formula & case & theory & remark & result \\
\hline
Fe at the coincidence interface of Cu(111) with Ru(0001) & one solute atom per 0.72 nm², matched at 13:12 surface cells, rotated by 16.1°, Ru strained by -2.7% and -2.7% & r2SCAN meta-GGA & not checked against measurements; an idealized interface, with no sites tried inside the Ru; the conductor would break within itself first & free-surface segregation energy from a substitutional site in bulk Cu (negative if bound) (solute on the Ru fracture surface) 0.03 eV \\
germanium at the Σ13 (320)[001] symmetric tilt boundary of face-centered cubic Cu & one segregated atom for every 0.69 nm² of boundary & r2SCAN meta-GGA & not checked against measurements & free-surface segregation energy from a substitutional site in bulk Cu (negative if bound) (solute left where the cleavage finds it) -0.88 eV \\
Li segregant at the N-terminated Cu(111)/TiN(111) coincidence interface & one solute per 0.66 nm² of interface, lattice-matched at 4:3 surface cells with a 30° twist, mismatch strain of -2.4% and -2.4% taken up by TiN & r2SCAN meta-GGA & not checked against measurements; an idealized interface, with no sites tried inside the TiN & free-surface segregation energy from a substitutional site in bulk Cu (negative if bound) (solute on the TiN fracture surface) -3.04 eV \\
Nb-doped Cu(111)/bcc Ta(110) coincidence interface & interfacial solute density of one atom per 0.78 nm², 14:10 surface cells in coincidence at 10.2°, tantalum layer strained by 3.1% and -2.7% & r2SCAN meta-GGA & not checked against measurements; an idealized interface, with no sites tried inside the Ta; the conductor would break within itself first & free-surface segregation energy from a substitutional site in bulk Cu (negative if bound) (solute on the Ta fracture surface) -0.07 eV \\